First-principles data

With an optimally tuned hybrid (PBE-based, with a spin-orbit correction), we obtain for Hg(IO3)2 [P21/c] an offset of the lowest direct gap above the band gap, calculated with the optimally tuned hybrid of 0.27 eV.